Simulation summary

r²SCAN predicts that chalcopyrite ZnSiAs2 has a calculated electronic band gap of 1.43 eV. In experiments on ZnSiAs2 (I-42d), the band gap is 1.7 eV (chalcopyrite, 300 K, direct). r²SCAN predicts that Ti2ZrPb3O9 (Pmm2) has a magnetic moment of 0.00 μ_B/atom. PBEsol gives UZnO4 (R-3m) a crystallographic density D_x of 8.89 g cm⁻³ and an energy above the convex hull of competing phases of 99 meV/atom. r²SCAN predicts that a neutral V_Y center in Ir2ScY (Fm-3m) (Y-rich) has an E_f of 3.93 eV.